Ir(acac)(CO) + H<sub>2</sub>O → IrH(acac)(OH)(CO) (gas-phase oxidative addition), acac: acetylacetonate by PBE0-D3(BJ)//ωB97X-D3(BJ) (remark: the same calculation in ωB97M-V missed its lab check on transition metals' reaction enthalpies) → enthalpy of reaction at 298 K -114.7 kJ mol⁻¹
transition state for the gas-phase silylation reaction Zn(CH<sub>3</sub>)<sub>2</sub> + Si<sub>2</sub>H<sub>6</sub> → Zn(SiH<sub>3</sub>)(CH<sub>3</sub>) + SiH<sub>3</sub>CH<sub>3</sub>, singlet PES by ωB97X-D3(BJ) → abs(ν<sub>imag</sub>) 233 cm-1, internuclear distance R(Zn–Si) of the additional bond between the two reactant fragments 2.44 angstrom, Mayer bond index of the additional Zn–Si bond joining the two reactants 0.42, sum of Hirshfeld charges on the atoms of the first reactant 0.08 e